Relaxed structures from a DFT study of these cases:
- a layer of atomic N on the Co/Si-terminated CoSi(100) surface; 5.1 N atoms/nm²
- subsurface interstitial N under the Co/Si-terminated CoSi(100) surface
- inward diffusion of N at the Co/Si-terminated CoSi(100) surface
- outward diffusion of N at the Co/Si-terminated CoSi(100) surface
- the transition state for diffusion of N into the Co/Si-terminated CoSi(100) surface

They can include metastable forms, forms that only their symmetry keeps from distorting, and reference structures, such as a clean host or a free molecule. Many lattices were held, and may come from another functional. Learned potentials proposed many of the starting structures, and made any amorphous part.

A slab (40 Co, 4 N and 40 Si atoms), relaxed in rev-vdW-DF2 with the first 24 atoms held:
84
Lattice="8.833 0 0 0 8.833 0 0 0 23.3" pbc="T T F"
Co 3.776 1.568 5.5
Co 8.193 1.568 5.5
Co 3.776 5.985 5.5
Co 8.193 5.985 5.5
Si 2.903 3.722 5.555
Si 7.319 3.722 5.555
Si 2.903 8.139 5.555
Si 7.319 8.139 5.555
Si 1.514 1.514 6.374
Si 5.93 1.514 6.374
Co 0.64 3.776 6.428
Co 5.056 3.776 6.428
Si 1.514 5.93 6.374
Si 5.93 5.93 6.374
Co 0.64 8.193 6.428
Co 5.056 8.193 6.428
Co 2.848 2.848 7.708
Co 7.265 2.848 7.708
Co 2.848 7.265 7.708
Co 7.265 7.265 7.708
Si 3.722 0.695 7.763
Si 8.139 0.695 7.763
Si 3.722 5.111 7.763
Si 8.139 5.111 7.763
Co 1.575 0.63 8.635
Co 5.992 0.63 8.635
Si 0.689 2.894 8.564
Si 5.105 2.894 8.564
Co 1.575 5.047 8.635
Co 5.992 5.047 8.635
Si 0.688 7.31 8.564
Si 5.105 7.31 8.564
Co 3.777 1.557 9.919
Co 8.194 1.557 9.919
Co 3.777 5.973 9.919
Co 8.194 5.973 9.919
Si 2.901 3.707 9.974
Si 7.318 3.707 9.974
Si 2.901 8.123 9.974
Si 7.318 8.123 9.974
Si 1.516 1.504 10.786
Si 5.932 1.504 10.786
Co 0.639 3.757 10.843
Co 5.056 3.757 10.843
Si 1.516 5.92 10.786
Si 5.932 5.92 10.786
Co 0.639 8.174 10.843
Co 5.056 8.174 10.843
Co 2.851 2.833 12.136
Co 7.267 2.833 12.136
Co 2.851 7.25 12.136
Co 7.267 7.25 12.136
Si 3.714 0.677 12.169
Si 8.131 0.677 12.169
Si 3.714 5.094 12.169
Si 8.131 5.094 12.169
Co 1.572 0.628 13.008
Co 5.989 0.628 13.009
Si 0.707 2.869 13
Si 5.124 2.869 13
Co 1.572 5.044 13.008
Co 5.989 5.044 13.009
Si 0.707 7.285 13
Si 5.124 7.285 13
Co 3.72 1.56 14.322
Co 8.136 1.56 14.322
Co 3.72 5.976 14.322
Co 8.136 5.976 14.322
Si 2.956 3.769 14.492
Si 7.372 3.769 14.492
Si 2.956 8.186 14.492
Si 7.372 8.186 14.492
Co 0.703 3.7 15.14
Co 5.119 3.7 15.14
Co 0.703 8.116 15.14
Co 5.119 8.116 15.14
Si 1.332 1.365 15.258
Si 5.748 1.365 15.258
Si 1.332 5.782 15.258
Si 5.748 5.782 15.258
N 2.359 2.651 15.771
N 6.776 2.651 15.771
N 2.359 7.067 15.771
N 6.776 7.067 15.771

A slab (40 Co, 4 N and 40 Si atoms), relaxed in rev-vdW-DF2 with the first 24 atoms held:
84
Lattice="8.833 0 0 0 8.833 0 0 0 23.3" pbc="T T F"
Co 3.776 1.568 5.5
Co 8.193 1.568 5.5
Co 3.776 5.985 5.5
Co 8.193 5.985 5.5
Si 2.903 3.722 5.555
Si 7.319 3.722 5.555
Si 2.903 8.139 5.555
Si 7.319 8.139 5.555
Si 1.514 1.514 6.374
Si 5.93 1.514 6.374
Co 0.64 3.776 6.428
Co 5.056 3.776 6.428
Si 1.514 5.93 6.374
Si 5.93 5.93 6.374
Co 0.64 8.193 6.428
Co 5.056 8.193 6.428
Co 2.848 2.848 7.708
Co 7.265 2.848 7.708
Co 2.848 7.265 7.708
Co 7.265 7.265 7.708
Si 3.722 0.695 7.763
Si 8.139 0.695 7.763
Si 3.722 5.111 7.763
Si 8.139 5.111 7.763
Co 1.578 0.629 8.633
Co 5.992 0.628 8.63
Si 0.691 2.897 8.564
Si 5.104 2.897 8.565
Co 5.99 5.05 8.634
Co 1.575 5.052 8.635
Si 0.686 7.308 8.568
Si 5.107 7.307 8.567
Co 3.778 1.559 9.914
Co 8.199 1.553 9.905
Co 3.784 5.972 9.925
Co 8.191 5.966 9.931
Si 2.903 3.716 9.977
Si 7.321 3.713 9.963
Si 2.902 8.12 9.972
Si 7.319 8.119 9.977
Si 1.515 1.509 10.78
Si 5.931 1.501 10.767
Co 0.637 3.765 10.835
Si 1.513 5.917 10.795
Si 5.938 5.912 10.806
Co 0.642 8.172 10.839
Co 5.058 8.169 10.843
Co 5.055 3.774 10.852
Co 2.831 2.842 12.126
Co 7.249 2.829 12.077
Co 2.855 7.249 12.133
Co 7.26 7.244 12.14
Si 3.709 0.68 12.155
Si 8.144 0.698 12.163
Si 3.734 5.104 12.202
Si 8.099 5.051 12.22
Co 1.568 0.629 12.996
Co 5.998 0.631 12.981
Si 0.677 2.879 12.998
Si 5.139 2.864 12.989
Co 1.572 5.046 13.014
Si 0.719 7.294 12.993
Si 5.127 7.293 13.014
Co 5.983 5.013 13.115
Co 3.714 1.563 14.268
Co 8.1 1.61 14.335
Co 8.17 6.014 14.287
Si 2.926 3.782 14.445
Co 3.786 5.993 14.358
Si 2.967 8.202 14.5
Si 7.412 8.237 14.451
Si 7.34 3.777 14.987
Si 5.899 1.512 15.149
Co 5.025 3.556 15.148
Co 0.728 8.132 15.139
Co 5.12 8.235 15.117
Co 0.692 3.701 15.159
Si 1.294 1.391 15.264
Si 1.344 5.783 15.253
Si 5.806 5.827 15.389
N 2.393 2.634 15.716
N 6.722 7.249 15.733
N 2.384 7.055 15.759
N 6.303 4.418 16.267

A slab (40 Co, 4 N and 40 Si atoms), relaxed in rev-vdW-DF2 with the first 24 atoms held:
84
Lattice="8.833 0 0 0 8.833 0 0 0 23.3" pbc="T T F"
Co 3.776 1.568 5.5
Co 8.193 1.568 5.5
Co 3.776 5.985 5.5
Co 8.193 5.985 5.5
Si 2.903 3.722 5.555
Si 7.319 3.722 5.555
Si 2.903 8.139 5.555
Si 7.319 8.139 5.555
Si 1.514 1.514 6.374
Si 5.93 1.514 6.374
Co 0.64 3.776 6.428
Co 5.056 3.776 6.428
Si 1.514 5.93 6.374
Si 5.93 5.93 6.374
Co 0.64 8.193 6.428
Co 5.056 8.193 6.428
Co 2.848 2.848 7.708
Co 7.265 2.848 7.708
Co 2.848 7.265 7.708
Co 7.265 7.265 7.708
Si 3.722 0.695 7.763
Si 8.139 0.695 7.763
Si 3.722 5.111 7.763
Si 8.139 5.111 7.763
Co 1.579 0.63 8.633
Co 5.993 0.631 8.633
Si 0.689 2.896 8.564
Si 5.105 2.896 8.564
Co 1.574 5.047 8.634
Co 5.989 5.05 8.633
Si 0.688 7.306 8.565
Si 5.102 7.307 8.566
Co 3.779 1.559 9.917
Co 8.198 1.56 9.914
Co 3.769 5.967 9.928
Co 8.191 5.968 9.923
Si 2.898 3.711 9.975
Si 7.317 3.712 9.971
Si 2.903 8.12 9.978
Si 7.321 8.121 9.97
Si 1.518 1.507 10.777
Si 5.937 1.507 10.777
Co 0.636 3.765 10.846
Co 5.051 3.762 10.836
Si 1.51 5.918 10.797
Si 5.924 5.921 10.791
Co 0.646 8.167 10.827
Co 5.062 8.17 10.833
Co 2.838 2.839 12.125
Co 7.257 2.844 12.121
Co 2.843 7.249 12.148
Co 7.26 7.259 12.132
Si 3.738 0.683 12.16
Si 8.148 0.686 12.154
Si 3.696 5.077 12.203
Si 8.107 5.083 12.19
Co 1.594 0.633 12.979
Co 6.007 0.642 12.989
Si 0.689 2.887 13.015
Si 5.114 2.883 12.986
Co 1.539 5.025 13.048
Co 5.961 5.059 13.016
Si 0.697 7.316 12.998
Si 5.126 7.313 13.014
Co 3.743 1.557 14.298
Co 8.171 1.554 14.285
Co 3.729 6.001 14.316
Co 8.123 6.018 14.293
Si 7.285 3.704 14.55
Si 3.006 8.23 14.499
Si 7.407 8.236 14.508
Si 2.863 3.701 14.574
Si 1.519 1.559 15.122
Co 5.058 3.685 15.131
Co 0.743 8.238 15.122
Co 5.174 8.242 15.133
Si 5.93 1.587 15.168
Si 1.326 5.818 15.193
Co 0.634 3.716 15.294
Si 5.754 5.767 15.256
N 2.315 7.123 15.73
N 6.724 7.111 15.737
N 8.592 3.601 17.302
N 0.889 3.651 17.44

A slab (40 Co, 4 N and 40 Si atoms), relaxed in rev-vdW-DF2 with the first 24 atoms held:
84
Lattice="8.833 0 0 0 8.833 0 0 0 23.3" pbc="T T F"
Co 3.776 1.568 5.5
Co 8.193 1.568 5.5
Co 3.776 5.985 5.5
Co 8.193 5.985 5.5
Si 2.903 3.722 5.555
Si 7.319 3.722 5.555
Si 2.903 8.139 5.555
Si 7.319 8.139 5.555
Si 1.514 1.514 6.374
Si 5.93 1.514 6.374
Co 0.64 3.776 6.428
Co 5.056 3.776 6.428
Si 1.514 5.93 6.374
Si 5.93 5.93 6.374
Co 0.64 8.193 6.428
Co 5.056 8.193 6.428
Co 2.848 2.848 7.708
Co 7.265 2.848 7.708
Co 2.848 7.265 7.708
Co 7.265 7.265 7.708
Si 3.722 0.695 7.763
Si 8.139 0.695 7.763
Si 3.722 5.111 7.763
Si 8.139 5.111 7.763
Co 1.578 0.633 8.635
Co 5.991 0.629 8.633
Si 0.688 2.895 8.564
Si 5.104 2.892 8.563
Co 1.577 5.049 8.635
Co 5.99 5.05 8.635
Si 0.69 7.309 8.564
Si 5.104 7.309 8.566
Co 3.777 1.558 9.921
Co 8.189 1.557 9.919
Co 3.774 5.975 9.928
Co 8.198 5.969 9.919
Si 2.9 3.714 9.976
Si 7.316 3.705 9.966
Si 2.901 8.12 9.974
Si 7.317 8.121 9.969
Si 1.505 1.51 10.784
Si 5.934 1.495 10.79
Co 0.639 3.756 10.843
Co 5.051 3.764 10.832
Si 1.522 5.916 10.801
Si 5.924 5.92 10.791
Co 0.648 8.175 10.826
Co 5.052 8.169 10.851
Si 3.711 0.683 12.148
Co 2.818 2.847 12.131
Co 7.26 2.836 12.128
Si 8.114 5.081 12.144
Co 7.235 7.253 12.118
Si 8.118 0.655 12.166
Si 3.732 5.107 12.211
Co 2.853 7.259 12.155
Co 5.988 0.612 13.008
Co 1.555 0.669 13.013
Si 0.664 2.891 13.039
Si 5.092 2.891 12.957
Co 1.59 5.007 13.035
Co 5.983 5.063 13.035
Si 0.713 7.337 12.981
Si 5.133 7.308 13.061
Co 3.734 1.569 14.221
Co 8.214 6.003 14.17
Co 8.102 1.476 14.306
Co 3.789 5.98 14.362
Si 2.952 8.244 14.434
Si 7.199 3.532 14.478
Si 2.893 3.754 14.565
Si 7.354 8.098 14.702
Co 5.04 3.733 15.076
Si 5.851 1.602 15.185
Si 1.412 5.879 15.191
Co 0.707 8.167 15.166
Co 5.042 8.346 15.162
Si 1.304 1.447 15.263
Co 0.52 3.889 15.289
Si 6.142 5.69 15.408
N 7.686 4.759 15.707
N 2.402 7.173 15.758
N 2.051 2.881 15.872
N 6.328 7.331 15.968

A slab (40 Co, 4 N and 40 Si atoms), relaxed in rev-vdW-DF2 with the first 24 atoms held:
84
Lattice="8.833 0 0 0 8.833 0 0 0 23.3" pbc="T T F"
Co 3.776 1.568 5.5
Co 8.193 1.568 5.5
Co 3.776 5.985 5.5
Co 8.193 5.985 5.5
Si 2.903 3.722 5.555
Si 7.319 3.722 5.555
Si 2.903 8.139 5.555
Si 7.319 8.139 5.555
Si 1.514 1.514 6.374
Si 5.93 1.514 6.374
Co 0.64 3.776 6.428
Co 5.056 3.776 6.428
Si 1.514 5.93 6.374
Si 5.93 5.93 6.374
Co 0.64 8.193 6.428
Co 5.056 8.193 6.428
Co 2.848 2.848 7.708
Co 7.265 2.848 7.708
Co 2.848 7.265 7.708
Co 7.265 7.265 7.708
Si 3.722 0.695 7.763
Si 8.139 0.695 7.763
Si 3.722 5.111 7.763
Si 8.139 5.111 7.763
Co 1.581 0.63 8.647
Co 5.985 0.643 8.633
Si 0.691 2.888 8.566
Si 5.101 2.888 8.564
Co 1.577 5.033 8.638
Co 5.992 5.037 8.631
Si 0.702 7.322 8.565
Si 5.102 7.319 8.552
Co 3.79 1.545 9.94
Co 8.215 1.547 9.927
Co 3.721 5.984 9.913
Co 8.24 6.003 9.865
Si 2.9 3.703 9.983
Si 7.341 3.679 9.973
Si 2.9 8.136 9.999
Si 7.326 8.163 9.982
Si 5.82 5.954 10.694
Si 1.543 1.505 10.805
Si 5.942 1.51 10.8
Co 5.052 3.774 10.839
Si 1.502 5.919 10.82
Co 0.667 3.726 10.864
Co 0.636 8.182 10.881
Co 5.104 8.156 10.857
N 7.294 5.859 11.614
Si 3.75 0.706 12.194
Si 8.196 0.738 12.232
Co 7.285 2.799 12.154
Co 2.891 2.863 12.16
Si 3.736 5.138 12.191
Co 2.849 7.282 12.167
Co 7.262 7.51 12.383
Si 8.269 4.79 12.544
Co 1.631 0.637 13.05
Si 5.157 2.94 13.02
Co 5.979 0.698 13.073
Si 0.808 2.807 13.072
Co 1.589 5.082 13.051
Co 5.99 5.146 13.067
Si 0.722 7.326 13.076
Si 5.064 7.391 13.088
Co 3.796 1.632 14.342
Co 8.156 1.591 14.395
Co 3.739 6.019 14.368
Si 2.963 3.821 14.512
Co 8.164 6.036 14.459
Si 3.003 8.269 14.577
Si 7.315 3.733 14.744
Si 7.422 8.273 14.652
Co 0.678 3.722 15.208
Co 5.137 3.718 15.177
Co 0.768 8.161 15.222
Co 5.162 8.283 15.22
Si 1.344 1.422 15.346
Si 5.943 1.608 15.268
Si 1.371 5.812 15.342
Si 5.757 5.809 15.346
N 2.426 2.689 15.785
N 2.434 7.089 15.811
N 6.705 7.152 15.853

A slab (40 Co, 4 N and 40 Si atoms), relaxed in rev-vdW-DF2 with the first 24 atoms held:
84
Lattice="8.833 0 0 0 8.833 0 0 0 23.3" pbc="T T F"
Co 3.776 1.568 5.5
Co 8.193 1.568 5.5
Co 3.776 5.985 5.5
Co 8.193 5.985 5.5
Si 2.903 3.722 5.555
Si 7.319 3.722 5.555
Si 2.903 8.139 5.555
Si 7.319 8.139 5.555
Si 1.514 1.514 6.374
Si 5.93 1.514 6.374
Co 0.64 3.776 6.428
Co 5.056 3.776 6.428
Si 1.514 5.93 6.374
Si 5.93 5.93 6.374
Co 0.64 8.193 6.428
Co 5.056 8.193 6.428
Co 2.848 2.848 7.708
Co 7.265 2.848 7.708
Co 2.848 7.265 7.708
Co 7.265 7.265 7.708
Si 3.722 0.695 7.763
Si 8.139 0.695 7.763
Si 3.722 5.111 7.763
Si 8.139 5.111 7.763
Si 0.67 2.888 8.553
Si 5.135 2.855 8.572
Co 1.553 5.058 8.634
Si 0.682 7.289 8.569
Si 5.101 7.297 8.576
Co 1.571 0.594 8.653
Co 5.984 0.617 8.655
Co 5.99 5.039 8.65
Si 3.124 3.831 9.759
Co 8.176 1.53 9.929
Co 8.186 5.949 9.937
Co 3.802 1.54 10
Si 7.309 3.691 9.998
Co 3.795 5.953 9.982
Si 2.909 8.105 10.022
Si 7.303 8.089 10
Si 1.393 1.321 10.843
Si 5.953 1.467 10.844
N 2.296 2.786 10.826
Si 1.527 5.876 10.835
Si 5.955 5.908 10.837
Co 5.11 3.743 10.919
Co 0.566 3.777 10.907
Co 0.625 8.07 10.874
Co 5.063 8.151 10.892
Si 8.148 0.63 12.225
Co 7.292 2.783 12.177
Co 2.881 7.208 12.205
Co 7.28 7.221 12.19
Si 3.771 0.605 12.304
Si 3.752 5.06 12.287
Si 8.136 5.062 12.258
Co 3.033 2.807 12.5
Co 1.603 0.62 13.044
Co 6.028 0.594 13.091
Si 0.704 2.837 13.109
Si 5.236 2.852 13.129
Co 1.584 4.999 13.09
Co 6.019 5.04 13.094
Si 0.739 7.249 13.055
Si 5.147 7.264 13.097
Co 8.155 1.493 14.387
Co 3.745 5.961 14.441
Co 8.171 5.97 14.379
Co 3.823 1.529 14.464
Si 7.341 3.672 14.63
Si 3.014 8.191 14.618
Si 7.418 8.164 14.572
Si 2.981 3.761 14.666
Co 0.759 8.099 15.181
Co 5.188 8.183 15.231
Si 1.341 1.359 15.334
Si 5.99 1.506 15.321
Co 5.188 3.629 15.264
Co 0.649 3.659 15.256
Si 1.349 5.741 15.332
Si 5.79 5.733 15.35
N 2.387 7.027 15.834
N 6.76 7.069 15.836
N 2.361 2.628 15.889

A slab (40 Co, 4 N and 40 Si atoms), relaxed in rev-vdW-DF2 with the first 24 atoms held:
84
Lattice="8.833 0 0 0 8.833 0 0 0 23.3" pbc="T T F"
Co 3.776 1.568 5.5
Co 8.193 1.568 5.5
Co 3.776 5.985 5.5
Co 8.193 5.985 5.5
Si 2.903 3.722 5.555
Si 7.319 3.722 5.555
Si 2.903 8.139 5.555
Si 7.319 8.139 5.555
Si 1.514 1.514 6.374
Si 5.93 1.514 6.374
Co 0.64 3.776 6.428
Co 5.056 3.776 6.428
Si 1.514 5.93 6.374
Si 5.93 5.93 6.374
Co 0.64 8.193 6.428
Co 5.056 8.193 6.428
Co 2.848 2.848 7.708
Co 7.265 2.848 7.708
Co 2.848 7.265 7.708
Co 7.265 7.265 7.708
Si 3.722 0.695 7.763
Si 8.139 0.695 7.763
Si 3.722 5.111 7.763
Si 8.139 5.111 7.763
Co 1.575 0.633 8.644
Co 5.998 0.633 8.646
Si 0.685 2.882 8.563
Si 5.107 2.898 8.562
Co 1.575 5.024 8.601
Co 5.975 5.057 8.642
Si 0.693 7.307 8.569
Si 5.103 7.307 8.568
Co 3.793 1.571 9.921
Co 8.198 1.555 9.933
Co 8.187 5.959 9.916
Si 2.946 8.151 9.943
Si 2.902 3.7 9.983
Si 7.311 3.71 9.977
Co 3.737 5.972 9.965
Si 7.328 8.121 9.975
Si 1.517 5.823 10.705
Si 1.526 1.519 10.797
Si 5.944 1.519 10.797
Co 5.064 3.757 10.845
Si 5.909 5.921 10.798
Co 5.08 8.209 10.834
Co 0.611 3.752 10.868
Co 0.684 8.175 10.85
Co 2.847 2.851 12.145
Co 7.191 7.259 12.114
Si 8.117 0.717 12.168
Si 3.782 0.766 12.209
Co 7.252 2.851 12.153
Si 3.75 5.1 12.201
N 1.418 6.703 12.213
Co 3.09 7.424 12.156
Si 8.065 5.083 12.25
Co 1.577 0.687 13.03
Si 0.676 2.865 13.042
Si 5.123 2.904 13.032
Co 6.021 0.663 13.059
Co 1.6 4.951 13.078
Co 5.941 5.073 13.078
Si 5.176 7.345 13.12
Si 0.308 7.562 13.198
Co 3.742 1.626 14.353
Co 8.116 1.556 14.375
Co 3.712 6.009 14.37
Co 8.034 6.013 14.41
Si 2.971 8.262 14.475
Si 7.267 3.711 14.613
Si 2.925 3.813 14.557
Si 7.331 8.308 14.896
Co 0.585 3.726 15.206
Co 5.101 3.678 15.198
Co 0.719 8.175 15.235
Co 5.094 8.252 15.236
Si 1.328 1.441 15.295
Si 5.892 1.578 15.268
Si 1.256 5.816 15.264
Si 5.703 5.768 15.363
N 2.376 7.067 15.688
N 2.312 2.742 15.837
N 6.602 7.103 15.959

A slab (40 Co, 4 N and 40 Si atoms), relaxed in rev-vdW-DF2 with the first 24 atoms held:
84
Lattice="8.833 0 0 0 8.833 0 0 0 23.3" pbc="T T F"
Co 3.776 1.568 5.5
Co 8.193 1.568 5.5
Co 3.776 5.985 5.5
Co 8.193 5.985 5.5
Si 2.903 3.722 5.555
Si 7.319 3.722 5.555
Si 2.903 8.139 5.555
Si 7.319 8.139 5.555
Si 1.514 1.514 6.374
Si 5.93 1.514 6.374
Co 0.64 3.776 6.428
Co 5.056 3.776 6.428
Si 1.514 5.93 6.374
Si 5.93 5.93 6.374
Co 0.64 8.193 6.428
Co 5.056 8.193 6.428
Co 2.848 2.848 7.708
Co 7.265 2.848 7.708
Co 2.848 7.265 7.708
Co 7.265 7.265 7.708
Si 3.722 0.695 7.763
Si 8.139 0.695 7.763
Si 3.722 5.111 7.763
Si 8.139 5.111 7.763
Co 1.578 0.632 8.637
Co 5.993 0.63 8.633
Si 0.691 2.895 8.566
Si 5.103 2.891 8.564
Co 1.574 5.048 8.632
Co 5.992 5.047 8.636
Si 0.689 7.312 8.567
Si 5.105 7.309 8.564
Co 3.784 1.548 9.925
Co 8.198 1.562 9.916
Co 3.784 5.964 9.916
Co 8.196 5.976 9.92
Si 2.899 3.706 9.973
Si 7.32 3.712 9.971
Si 2.911 8.123 9.968
Si 7.321 8.126 9.978
Si 1.517 1.51 10.795
Si 5.928 1.498 10.786
Co 5.051 3.757 10.824
Si 1.513 5.912 10.787
Si 5.92 5.92 10.795
Co 0.648 8.19 10.844
Co 5.062 8.172 10.831
Co 0.636 3.76 10.85
Co 2.834 2.825 12.106
Co 7.249 2.84 12.115
Co 2.853 7.234 12.086
Co 7.234 7.258 12.132
Si 3.713 0.637 12.217
Si 8.156 0.705 12.163
Si 3.693 5.06 12.222
Si 8.131 5.097 12.181
Co 6.014 0.623 13.002
Si 5.091 2.901 12.976
Co 1.554 5.078 13.011
Co 5.969 5.054 13.002
Si 0.753 7.317 12.991
Si 5.045 7.317 13.032
Co 1.558 0.648 13.051
Si 0.743 2.909 13.06
Co 3.875 1.557 14.306
Co 8.124 1.585 14.312
Co 3.709 5.923 14.346
Co 8.2 6.032 14.253
Si 7.378 8.197 14.417
Si 7.288 3.747 14.469
N 2.252 0.598 14.895
Co 5.124 3.721 15.122
Co 0.564 3.855 15.143
Co 0.64 8.256 15.121
Si 5.968 1.606 15.178
Si 5.762 5.802 15.232
Si 1.474 5.862 15.239
Co 5.161 8.248 15.15
Si 2.946 3.58 15.268
Si 3.053 7.897 15.418
Si 1.017 1.598 15.711
N 6.752 7.12 15.701
N 1.706 7.218 16.324
N 1.758 2.978 16.402

A slab (40 Co, 4 N and 40 Si atoms), relaxed in rev-vdW-DF2 with the first 24 atoms held:
84
Lattice="8.833 0 0 0 8.833 0 0 0 23.3" pbc="T T F"
Co 3.776 1.568 5.5
Co 8.193 1.568 5.5
Co 3.776 5.985 5.5
Co 8.193 5.985 5.5
Si 2.903 3.722 5.555
Si 7.319 3.722 5.555
Si 2.903 8.139 5.555
Si 7.319 8.139 5.555
Si 1.514 1.514 6.374
Si 5.93 1.514 6.374
Co 0.64 3.776 6.428
Co 5.056 3.776 6.428
Si 1.514 5.93 6.374
Si 5.93 5.93 6.374
Co 0.64 8.193 6.428
Co 5.056 8.193 6.428
Co 2.848 2.848 7.708
Co 7.265 2.848 7.708
Co 2.848 7.265 7.708
Co 7.265 7.265 7.708
Si 3.722 0.695 7.763
Si 8.139 0.695 7.763
Si 3.722 5.111 7.763
Si 8.139 5.111 7.763
Co 1.576 0.628 8.633
Co 5.993 0.627 8.633
Si 0.689 2.898 8.564
Si 5.105 2.892 8.559
Co 1.575 5.052 8.639
Co 5.991 5.051 8.633
Si 0.689 7.309 8.567
Si 5.101 7.306 8.566
Co 3.783 1.547 9.914
Co 8.201 1.56 9.915
Co 3.771 5.969 9.932
Co 8.196 5.974 9.924
Si 2.904 3.705 9.959
Si 7.326 3.716 9.97
Si 2.899 8.12 9.985
Si 7.318 8.121 9.974
Si 1.516 1.499 10.781
Si 5.928 1.503 10.777
Co 5.062 3.755 10.817
Si 1.514 5.93 10.807
Si 5.928 5.916 10.791
Co 0.643 8.174 10.849
Co 5.053 8.166 10.833
Co 0.644 3.781 10.852
Si 8.143 0.698 12.149
Co 2.839 2.823 12.077
Co 7.244 2.849 12.111
Co 7.255 7.25 12.135
Si 3.713 0.664 12.196
Si 3.694 5.046 12.167
Si 8.136 5.098 12.202
Co 2.833 7.251 12.167
Co 1.589 0.649 13.025
Co 5.976 0.637 12.969
Si 0.738 2.887 13.008
Si 5.05 2.881 12.982
Co 5.997 5.026 13.019
Si 0.702 7.323 13.026
Si 5.112 7.311 13.008
Co 1.541 5.042 13.067
Co 3.838 5.907 14.249
Co 3.744 1.51 14.338
Co 8.155 1.576 14.252
Co 8.121 6.044 14.336
Si 7.336 8.255 14.436
Si 7.292 3.7 14.483
Si 2.972 8.103 14.744
N 2.275 4.886 14.888
Co 5.128 3.679 15.12
Co 0.598 8.311 15.11
Si 1.437 1.481 15.236
Si 5.936 1.562 15.151
Co 0.547 3.829 15.159
Co 5.151 8.236 15.154
Si 5.78 5.756 15.297
Si 3.026 3.397 15.54
Si 1.128 6.028 15.587
N 6.712 7.139 15.712
N 1.978 7.442 16.078
N 1.621 2.782 16.384

A slab (40 Co, 4 N and 40 Si atoms), relaxed in rev-vdW-DF2 with the first 24 atoms held:
84
Lattice="8.833 0 0 0 8.833 0 0 0 23.3" pbc="T T F"
Co 3.776 1.568 5.5
Co 8.193 1.568 5.5
Co 3.776 5.985 5.5
Co 8.193 5.985 5.5
Si 2.903 3.722 5.555
Si 7.319 3.722 5.555
Si 2.903 8.139 5.555
Si 7.319 8.139 5.555
Si 1.514 1.514 6.374
Si 5.93 1.514 6.374
Co 0.64 3.776 6.428
Co 5.056 3.776 6.428
Si 1.514 5.93 6.374
Si 5.93 5.93 6.374
Co 0.64 8.193 6.428
Co 5.056 8.193 6.428
Co 2.848 2.848 7.708
Co 7.265 2.848 7.708
Co 2.848 7.265 7.708
Co 7.265 7.265 7.708
Si 3.722 0.695 7.763
Si 8.139 0.695 7.763
Si 3.722 5.111 7.763
Si 8.139 5.111 7.763
Co 1.577 0.633 8.634
Co 5.996 0.632 8.636
Si 0.691 2.894 8.568
Si 5.104 2.896 8.566
Co 1.573 5.044 8.627
Co 5.992 5.048 8.638
Si 0.687 7.31 8.566
Si 5.108 7.31 8.565
Co 3.791 1.551 9.919
Co 8.201 1.565 9.918
Co 3.79 5.96 9.909
Co 8.191 5.969 9.917
Si 2.902 3.709 9.975
Si 7.315 3.709 9.978
Si 2.916 8.123 9.957
Si 7.321 8.126 9.982
Si 1.52 1.5 10.799
Si 5.931 1.507 10.792
Co 5.049 3.772 10.836
Si 1.512 5.905 10.773
Si 5.912 5.928 10.806
Co 0.648 8.187 10.833
Co 5.067 8.183 10.833
Co 0.631 3.747 10.862
Co 2.842 2.817 12.092
Co 7.256 2.828 12.13
Co 2.86 7.227 12.053
Co 7.245 7.256 12.132
Si 3.712 0.636 12.209
Si 8.18 0.703 12.174
Si 8.11 5.085 12.175
Si 3.694 5.064 12.276
Co 6.048 0.648 13.018
Si 5.089 2.909 12.979
Co 1.546 5.057 12.975
Co 5.947 5.081 13.034
Si 0.764 7.283 12.956
Si 5.053 7.368 13.043
Co 1.584 0.631 13.06
Si 0.777 2.872 13.086
Co 3.857 1.565 14.285
Co 8.125 1.566 14.347
Co 8.161 6.002 14.258
Co 3.694 6.083 14.378
Si 7.469 8.173 14.449
Si 7.256 3.738 14.484
N 2.232 0.645 15.025
Co 5.058 3.752 15.117
Si 1.367 5.724 15.134
Co 0.803 8.14 15.056
Co 5.29 8.338 15.129
Si 5.954 1.655 15.21
Co 0.556 3.749 15.17
Si 5.729 5.841 15.281
Si 2.908 3.447 15.472
N 6.827 7.082 15.729
Si 0.93 1.53 15.845
Si 3.313 8.268 15.778
N 2.243 6.951 15.886
N 1.662 2.909 16.564
